Simulation summary

an extra Ni atom in amorphous Hf2Si2O5N2, charge 0, mean over cells by r2SCAN+rVV10 on r2SCAN geometries (remark: not checked against measurements; a learned potential made the glass) => barrier to migrate 10 Å from its lowest site 2.04 eV
Ge substituting for Al at the Σ5 (310)[001] symmetric tilt grain boundary in θ-CuAl2, substituting on the most compressed Al site, one solute atom per 0.91 nm² by r2SCAN (remark: not checked against measurements) => segregation energy from a substitutional site in bulk CuAl2 (negative if bound) 0.18 eV
TaN (space group P-6m2, no. 187), freestanding 1.3 nm thick membrane with (0001) surface orientation, made, 9-atomic-layer slab, Ta termination on both surfaces, ordered N overlayer adsorbed on the upper one at a coverage of 6.7 atoms/nm², 300 K, current ∥ [11-20], atomic-sphere projection by r2SCAN (remark: a slightly lower magnetic state may exist) => share of the ballistic conductance (on the adsorbed N) 5.6 %, share of the ballistic conductance (layer 1 from the top, Ta) 25.4 %, share of the ballistic conductance (layer 2 from the top, N) 1.4 %, share of the ballistic conductance (layer 3 from the top, Ta) 4.2 %, share of the ballistic conductance (layer 4 from the top, N) 0.4 %, share of the ballistic conductance (layer 5 from the top, Ta) 3.1 %
Si3N4, primary knock-on silicon atom, β-Si3N4 structure, PKA coordinated by 4 N, 182-atom supercell, 0 K, recoil direction ~3° from [0001] and 31° from the direction to a bonded neighbor, impact parameter 0.1 Å with the Si atom 2.9 Å ahead, single trajectory at a PKA energy of 106 eV by r2SCAN molecular dynamics => time of the highest potential energy 61.9 fs, distance of the struck atom from its site (at the highest potential energy) 2.23 Å, closest N-N approach in the cell 1.03 Å, closest N-Si approach in the cell 1.13 Å, closest Si-Si approach in the cell 1.26 Å
an extra Zn atom in amorphous Pd80Si20, relaxed from the largest voids, mean over sites by r2SCAN (remark: not checked against measurements; a learned potential made the glass) => solution energy (against bulk Zn) -0.42 eV, solution energy at the easiest hop's saddle (against bulk Zn) 0.32 eV
gaseous Ta(CH3O)2Cl3 by ωB97X-D3(BJ) => dipole moment 1.10 D
ZrSSe(Se-Zr-S)/ZrSe2 on sliding AbC AbC → AbC BcA, ZrSSe on top and its atoms listed from the bottom, stacking sequence read from the bottom up, capital letters denote anions, lattice-matched by strain by rev-vdW-DF2 (remark: not checked against measurements; sensitive to the choice of valence shells) => interlayer binding energy (in AbC AbC stacking) 20.80 meV/Å², sliding barrier (out of AbC AbC stacking) 40.47 meV per unit cell, sliding barrier per area (out of AbC AbC stacking) 3.342 meV/Å², sliding barrier (out of AbC BcA stacking) 2.20 meV per unit cell, peak interlayer shear stress (out of AbC AbC stacking) 587 MPa
amorphous ternary oxide containing indium and zinc in a mole ratio of 1 to 5, O atom (bonded to 4 Zn; 3.45 Å from the defect) at an O vacancy (charge +2; the missing O was bonded to 1 In and 3 Zn; nearest metals Zn at 2.0 Å, Zn at 2.2 Å, Zn at 2.5 Å, In at 2.6 Å and In at 3.3 Å) by r2SCAN (remark: such values missed their lab check; a learned potential made the glass) => quadrupole coupling C_Q of ¹⁷O -1.31 MHz, field-gradient asymmetry η 0.76
amorphous ternary oxide containing indium and gallium in a mole ratio of 1 to 5, Ga atom (neighbours O at 1.84, 1.87, 1.87, 1.87 and 2.25 Å; nearest metal Ga at 2.90 Å; 5.66 Å from the defect) at an O vacancy holding one H (charge 0; as H on metal; the missing O was bonded to 4 Ga; nearest metals Ga at 1.9 Å, Ga at 2.1 Å, Ga at 2.5 Å, Ga at 2.5 Å and Ga at 2.6 Å) by r2SCAN (remark: not checked against measurements; a learned potential made the glass; it may ionize in a larger cell; this method's Ga and In couplings were 30 to 70% too small in two measured radicals; the isotropic part lacks core polarization; this form is never the stable one in HSE06) => isotropic ⁶⁹Ga hyperfine coupling 128 MHz, principal ⁶⁹Ga hyperfine value (smallest in size) 124 MHz, principal ⁶⁹Ga hyperfine value (middle in size) 124 MHz, principal ⁶⁹Ga hyperfine value (largest in size) 134 MHz
gas-phase dissociation SePhCl⁻ → SeCl + Ph⁻ by ωB97M-V//ωB97X-D3(BJ) (remark: not checked against measurements) => dissociation energy at 0 K 3.67 eV
wurtzite AlN (space group P6_3mc, no. 186), Sb at the N position, overall spin moment 0 μB when the defect charge is +6, 1 μB when it is +5 by HISS (remark: one charge is never the lowest (negative U); an unsure charge correction; such values missed their lab check) => relaxation energy (charge +6, from the geometry of charge +5) 1.17 eV, Huang Rhys factor (charge +6, from the geometry of charge +5) 33, effective phonon energy (charge +6, along the +6/+5 configuration coordinate) 31 meV, relaxation energy (charge +5, from the geometry of charge +6) 1.21 eV, Huang Rhys factor (charge +5, from the geometry of charge +6) 34, effective phonon energy (charge +5, along the +6/+5 configuration coordinate) 31 meV
Sn in place of one Ru atom in the top plane of the Al/Ru-terminated RuAl(110) surface by BEEF-vdW on rescaled rev-vdW-DF2 geometries (remark: the same calculation in rev-vdW-DF2 missed its lab check on pure metals) => substitution energy (Sn taken from solid α-Sn, Ru returned to solid Ru) -0.85 eV, segregation energy (from the like site 4.2 Å deep, negative if this site is favored) -2.33 eV
reaction of Rh(acac)2* with O* to form Rh(CH3C(O)CHC(CH2)O)(acac)* and OH* on the Rh(100) surface, acac: acetylacetonate by optB88-vdW//rev-vdW-DF2 (remark: the same calculation in rev-vdW-DF2 missed its lab check) => activation barrier from the separately adsorbed reactants 0.75 eV
amorphous InGaZnO4 surface model (OH coverage = 6.9 nm⁻²), band of the bend of OH bonded to Ga (the lower in wavenumber of 2 such; one mode per cell) at the reacting site before the step O-ZrCl3* + H2O → O-ZrCl2(OH)* + HCl (earlier: ZrCl4 binds at O-H and loses Cl as HCl), simulation cell of 1.2 nm² by r2SCAN+rVV10 (remark: such values missed their lab check in r2SCAN+rVV10; one small patch, and a learned potential made the glass; other bonds also changed, which the equation doesn't show) => harmonic wavenumber 843 cm-1
4H-SiC, Ru at the Si position, 4H phase, net charge +1, total spin 1/2, h site of the Si sublattice, approximate point group C1 by r2SCAN on HSE06 geometries (remark: sensitive to the k-mesh) => net spin on all the C atoms 0.20 electrons, net spin on all the Ru atoms 0.66 electrons, net spin on all the Si atoms 0.15 electrons
H interstitial adjacent to the In-terminated InAs(001)/HfO2 interface, 4.7 Å into the amorphous HfO2 from interface 2, the lower cation-terminated (001) face of InAs against HfO2, bonded to 1 O at charge +1, bonded to 2 Hf at charge -1 by r2SCAN (remark: one site in one model; one charge is only metastable; the same calculation in HSE06 missed its lab check) => transition level above valence band of InAs (+1/0) 2.43 eV, transition level above valence band of InAs (+1/-1) 0.88 eV, transition level above valence band of InAs (0/-1) -0.67 eV
hydroxylated m-ZrO2(-111), 4.5 bridging OH groups per nm², ordered monolayer of the aminosilane C14H16F17NSi (O-H* + R-SiMe2(NMe2) → O-SiMe2R* + HNMe2, R = 1H,1H,2H,2H-perfluorodecyl), packing density 2.25 molecules/nm², 1 per supercell by r2SCAN+rVV10 on rev-vdW-DF2 geometries (remark: this kind of calculation missed its lab check; such changes were mostly too negative) => change in work function on coating (the step in the vacuum level, with no band bending) 0.37 eV
NbC (space group Fm-3m, no. 225), fluorine trapped by the niobium vacancy by r2SCAN+rVV10 on rescaled r2SCAN geometries (remark: not checked against measurements) => log10 of the vacancies per host atom needed to trap half of the F (100 °C) -49.0, log10 of the vacancies per host atom needed to trap half of the F (400 °C) -27.3, log10 of the vacancies per host atom needed to trap half of the F (800 °C) -17.2
V2AlC (space group P63/mmc), Mo on Al's site by r2SCAN (remark: not checked against measurements) => solution energy (against bulk Mo and bulk Al) 1.11 eV
Si3N4/Al0.25Ga0.75N stack with interfaces on the polar Al0.25Ga0.75N faces, Ga atom (bonded to 3 N at 1.85 to 1.99 Å; 1.9 Å from the defect's centre; 1.4 Å into the Al0.25Ga0.75N from the interface at the N face (000-1) of Al0.25Ga0.75N) at an N vacancy (charge +1; 0.8 Å into the Al0.25Ga0.75N from the interface at the N face (000-1) of Al0.25Ga0.75N) in a stack by HSE06 ΔSCF (remark: atoms' shifts narrowly missed their lab check; one small model of the interface) => core-level Ga 2p binding-energy shift (relative to the mean line inside the Al0.25Ga0.75N without the defect) 0.57 eV
single Y atom adsorbed on Ru(10-10) by PBEsol (remark: the same calculation in r2SCAN+rVV10 missed its lab check on barriers) => hopping diffusion barrier in the easiest direction 0.112 eV, hopping diffusion barrier in the second easiest direction 1.167 eV
ordered Hf0.5Zr0.5O2 (space group Pc, no. 7), pair made of Ta at the Hf position and Mg at the Hf position, polar orthorhombic phase, Hf and Zr in alternate (001) planes, charge -2, spin 1/2, about C1 symmetry, nucleus: O with 1 Ta at 2.05 Å, 1 Zr at 2.13 Å and 1 Hf at 2.16 Å, 2.05 Å from the atom with the most spin by DD-PBE0 on HSE06 geometries => isotropic ¹⁷O hyperfine coupling a 3.93 MHz, axial ¹⁷O hyperfine coupling b (A∥ = a + 2b) -3.26 MHz, quadrupole coupling eQVzz/h of ¹⁷O 2.55 MHz, net spin on the atom (in its Voronoi cell) 0.039 electrons
HfO2 with an interfacial layer of SiO2 on Si0.75Ge0.25(001) strained to match silicon, added P atom (bonded to 1 Si at 2.33 Å and 2 Ge at 2.35 Å; 0.5 Å into the Si0.75Ge0.25 from the Si0.75Ge0.25/SiO2 interface at the channel's lower face) at a Si dangling bond (backed by two Ge and one Si) with P in place of the Si (charge 0; 0.5 Å into the Si0.75Ge0.25 from the Si0.75Ge0.25/SiO2 interface at the channel's lower face) in a stack by r2SCAN ΔSCF on HSE06 geometries (remark: atoms' shifts narrowly missed their lab check; one small model of the interface; the alloy is an ordered stand-in) => core-level P 2p3/2 binding energy (from the valence band maximum of Si0.75Ge0.25, calibrated to one measured line) 128.59 eV
reaction Pt(CO)* → Pt* + CO* on Si-terminated PtSi(011) (axes b < a < c) precovered with 5.1 Cl per nm², A = 1.58 nm² by r2SCAN+rVV10//rev-vdW-DF2 (remark: this method puts whole depositions too far uphill; the surface itself rearranges) => reaction energy (each species adsorbed separately) 1.43 eV